DFT results

InGeCrF6 (space group P3, no. 143), lattice parameters set to InSnCrF6 values
functional: LDA+U+SOC
magnetic moment: 0.3 μ_B/atom

FeCu2SiS4 (space group I-42m, no. 121)
functional: PBEsol
remark: not the ground state
magnetic moment: 0.5 μ_B/atom

LiCeGe (space group P63/mmc, no. 194)
functional: HISS
magnetic moment: 0.3 μ_B/atom

Ba2FeWO6 (space group Fm-3m)
functional: AM05
magnetic moment: 0.4 μ_B/atom

MoFr2OI5 (space group I4mm, no. 107), [110] axis strained uniaxially by -1.5%
functional: PBEsol
remark: not the ground state
magnetic moment: 0.1 μ_B/atom

Sn2Ni2PbO7 (space group I4/mmm, no. 139)
functional: HSE06
remark: not the ground state
magnetic moment: 0.3 μ_B/atom

CoNiCu2 (space group P4/mmm, no. 123)
functional: PBEsol+SOC
magnetic moment: 0.6 μ_B/atom

HgTi (space group P4/mmm, no. 123)
functional: HSE06
magnetic moment: 0.5 μ_B/atom

Sn2ZnCoO6 (space group R3, no. 146)
functional: PBEsol
magnetic moment: 0.3 μ_B/atom

EuOF (space group R-3m)
functional: LDA (VWN)
magnetic moment: 2.0 μ_B/atom

Fe3N2 (space group I4/mmm)
functional: SCAN
remark: not the ground state
magnetic moment: 0.0 μ_B/atom

CoNiS2 (space group P-4m2, no. 115), [100] axis strained uniaxially by +0.5%
functional: rVV10
magnetic moment: 0.0 μ_B/atom

Co2Al2GaSi (space group Imma)
functional: PBEsol
magnetic moment: 0.0 μ_B/atom

TaNiF6 (space group Fm-3m, no. 225)
functional: r2SCAN
magnetic moment: 0.3 μ_B/atom

MnCuZn6 (space group P4/mmm)
functional: WC
magnetic moment: 0.4 μ_B/atom

Fe3Se4 (space group Fd-3m, no. 227)
functional: r2SCAN
remark: not the ground state
magnetic moment: 1.4 μ_B/atom
experiment: Fe3Se4 (ordered NiAs type, C2/m): saturation moment per atom 0.0986 μB

Co9Al2Ga (space group Immm)
functional: HSE06
remark: doubtful: the cell isn't fully relaxed
magnetic moment: 1.3 μ_B/atom

Fe2Pb2OS2F2 (space group I4/mmm, no. 139), under 6 GPa pressure
functional: HISS
magnetic moment: 0.9 μ_B/atom

RuPbTeO6 (space group P312, no. 149)
functional: CAM-B3LYP
magnetic moment: 0.2 μ_B/atom

D019 GaFe3
functional: PBEsol+SOC
magnetic moment: 1.6 μ_B/atom

Ti2AgIn (space group P4/mmm)
functional: HSE06
magnetic moment: 0.5 μ_B/atom

FeCo2Ga (space group Fm-3m), -1.5% uniaxial strain along [111]
functional: PBEsol
magnetic moment: 1.2 μ_B/atom
experiment: unstrained FeCo2Ga (Fm-3m): saturation moment per atom 1.29 μB

AlCo2Fe2 (space group R-3m, no. 166)
functional: r²SCAN+rVV10
magnetic moment: 1.7 μ_B/atom

BaNi3Li2 (space group P6/mmm), on the lattice of BaNi3Zn2
functional: TM
magnetic moment: 0.0 μ_B/atom